Calculated properties

binary-encounter-Bethe (BEB) theory on G0W0 levels//ωB97X-D3(BJ) gives gaseous LuMe (name: methyllutetium) (remark: not checked against measurements) a peak total electron-impact ionization cross section of 9.38 Å² and an electron energy at the peak of the ionization cross section of 63 eV.